First-principles data

| Compound | Space group | System | Functional | Remark | Energy of substitution [eV] |
|---|---|---|---|---|---|
| Te | P212121, no. 19 | antimony substitutional (Sb_Te) (site 2 of 4), 1 in 32 | DFT (LDA) | doubtful: it includes the strain energy of another functional's geometry | 0.26 |